Simulation summary

amorphous InGaZnO4 of low density (5.53 g/cm³), O atom (neighbours Ga at 1.80 Å (which has 4 O), Zn at 1.98 Å (4 O), In at 2.06 Å (3 O); 1.76 Å from the defect) at an O vacancy (charge +1; the missing O was bonded to 3 In and 1 Ga; nearest metals Ga at 2.2 Å, In at 2.3 Å, In at 2.4 Å, In at 2.8 Å and In at 3.0 Å) by LAK on r2SCAN geometries (remark: a learned potential made the glass; this form is never the stable one in HSE06) => s contribution to the local spin moment in the PAW sphere 0.004 electrons, p component of the local spin magnetization in the PAW sphere 0.065 electrons
gallium zinc oxide (amorphous, 1 Ga per 5 Zn), Zn atom (neighbours O at 1.89, 1.91 and 1.92 Å; H at 1.83 Å; nearest metal Zn at 2.69 Å; 1.83 Å from the defect) at interstitial H (charge 0; as H on metal; nearest metals Zn at 1.8 Å, Zn at 1.8 Å, Zn at 2.6 Å, Zn at 2.7 Å and Zn at 3.1 Å) by LAK on r2SCAN geometries (remark: a learned potential made the glass; the structure isn't a minimum in HSE06; this form is never the stable one in HSE06) => s contribution to the local spin moment in the PAW sphere -0.007 electrons, p component of the local spin magnetization in the PAW sphere 0.008 electrons, l = 2 spin population in the atom's PAW augmentation sphere 0.040 electrons
gallium zinc oxide (amorphous, 2 Ga per 1 Zn), Zn atom (neighbours O at 1.88, 1.92, 2.00 and 2.12 Å; nearest metal Ga at 2.81 Å; 7.08 Å from the defect) at an O vacancy holding one H (charge 0; as H on metal; the missing O was bonded to 2 Ga and 1 Zn; nearest metals Zn at 1.8 Å, Ga at 1.8 Å, Ga at 2.4 Å, Ga at 3.0 Å and Ga at 3.3 Å) by HSE06 on r2SCAN geometries (remark: a learned potential made the glass; this form is never the stable one in HSE06) => s contribution to the local spin moment in the PAW sphere 0.004 electrons, p component of the local spin magnetization in the PAW sphere 0.003 electrons, l = 2 spin population in the atom's PAW augmentation sphere 0.001 electrons
indium gallium oxide (amorphous, 1 In per 5 Ga), In atom (neighbours O at 2.08, 2.11, 2.11, 2.11 and 2.35 Å; nearest metal Ga at 3.17 Å; 2.85 Å from the defect) at an O vacancy holding two H (charge +1; as two H on metals; the missing O was bonded to 1 In and 3 Ga; nearest metals Ga at 2.1 Å, Ga at 2.3 Å, In at 2.3 Å, Ga at 2.9 Å and In at 3.6 Å) by LAK on r2SCAN geometries (remark: a learned potential made the glass; the structure isn't a minimum in HSE06; this form is never the stable one in HSE06) => s contribution to the local spin moment in the PAW sphere -0.002 electrons, p component of the local spin magnetization in the PAW sphere -0.003 electrons, l = 2 spin population in the atom's PAW augmentation sphere -0.001 electrons